DFT results

At the DFT (LDA) level, the (10-10) facet of wurtzite InSb (16.2 Å film) (remark: doubtful: it includes the strain energy of another functional's geometry) shows a surface energy per unit area of 0.45 J/m2.

According to DFT (r2SCAN), the (11-20) surface of MnCo (P-6m2) (8.5 Å film) (remark: doubtful) has a surface energy per unit area of 3.73 J/m2.

According to DFT-PBE, the (11-20) facet of trigonal AlAs2Ga (#156) (6.1 Å film) has a surface energy per unit area of 0.60 J/m2.

At the PET-MAD-S 1.6 (machine-learned potential) level, the (10-10) facet of rhombohedral CuMn (#166) (3.5 Å film) shows a surface energy per unit area of 2.45 J/m2.